When NiIr₂ in P3̄m1 is calculated with r2SCAN, the average interband contribution to Im(ε) in the 800–2500 nm range is 89.